First-principles data

Na2ZnTiSe4 [I-4, no. 82] | an optimally tuned hybrid (PBE-based, with a spin-orbit correction) | computed excess of the least direct gap over the band gap, by the optimally tuned hybrid 0.34 eV
NaAlTe2 [I-42d] | r2SCAN | change of the mean refractive index with pressure 30.04 10⁻³ per GPa | largest stress-optic coefficient 97.29 per TPa | largest acousto-optic figure of merit for longitudinal sound 52.12 10⁻¹⁵ s³/kg | largest Brillouin figure n⁷p²/ρv 671.9 10⁻⁹ m² s/kg
TlYSe2 [R-3m, no. 166] | r²SCAN+rVV10 | hole mass in the heaviest direction 0.44 mₑ | holes' distance to the next band at their edge 1.12 eV | electrons' least distance to the next band, among the states near their edge 0.00 eV | holes' least distance to the next band, among the states near their edge 1.03 eV | mean mass of the heavier carrier 0.79 mₑ
RbTlO(CO3) [Pm, no. 6] | DD-r²SCANH with spin-orbit coupling | excess of the least direct gap over the band gap by DD-r2SCANH 0.62 eV